Simulation summary

formula & space group & case & observed & functional & remark & result \\
\hline
CsSnH2Br & Cm & - & - & SOGGA & without LO-TO splitting & highest zone-center phonon 1495 cm⁻¹ \\
ordered Ge$_{0.5}$Si$_{3.5}$C & R3m & -3% biaxial strain in the (0001) plane, other dimensions held & - & HSE03 & - & calculated band gap 0.00 eV \\
Cs$_{2}$NaZnF$_{6}$ & Fm-3m & at 16 GPa & - & PBEsol & without LO-TO splitting & highest zone-center phonon 499 cm⁻¹ \\
Ta3NbCo4Ge4 & P-43m & +0.5% uniaxial strain along [110] & - & PBEsol & - & energy relative to the unstrained cell 0.327 meV/atom; uniaxial stress, positive in tension 1.399 GPa \\
RbLiCdO$_{2}$ & P3m1 & - & - & r²SCAN & - & calculated band gap 1.74 eV \\
CsCuC2 & P4/mmm & - & - & B3LYP+SOC & - & bulk modulus 24 GPa \\
Zr$_{4}$CN & Cmmm & - & - & optB86b-vdW & - & density of states within about 0.2 eV of the Fermi level 0.633 states/eV per atom \\
SrPdCd & P-6m2 & - & - & r2SCAN+SOC & - & formation energy -0.52 eV per atom \\
LaNiPdAs$_{2}$ & I-4m2 & +0.5% biaxial strain in the (110) plane & - & PBEsol & without LO-TO splitting & highest zone-center phonon 235 cm⁻¹ \\
Cd$_{5}$Sn$_{3}$Se$_{8}$ & R-3m & - & - & r2SCAN+SOC & - & calculated band gap 0.00 eV \\
Nb$_{2}$Ru$_{3}$Sn$_{2}$ & R3m & - & - & GW (G0W0@HSE06) & - & calculated band gap 0.32 eV \\
PbGeCl2I2 & P-1 & - & - & DD-PBE0 & - & calculated smallest direct gap 3.489 eV \\
ScAl$_{2}$N$_{3}$ & I-4m2 & +2% uniaxial strain along [001] & - & r²SCAN & - & mean transverse strain -0.731 % \\
vacancy-ordered double perovskite Rb$_{2}$TiCl$_{6}$ & - & - & - & r2SCAN+D3(BJ) & - & mean electronic relative permittivity 3.228; long-wavelength refractive index (mean over directions) 1.797; birefringence (extraordinary less ordinary index) 0.000 \\
In$_{2}$AlN$_{3}$ & P-3m1 & +1.6% biaxial strain in the (0001) plane & - & r²SCAN & - & volume 11.5 Å³ per atom \\
LiInTe$_{2}$ & P-3m1 & - & LiInTe2 (tetragonal, I-42d): band gap = 1.5 eV (direct) & LDA & doubtful: the gap is so narrow that the bands may be crossed or inverted & calculated band gap 0.08 eV \\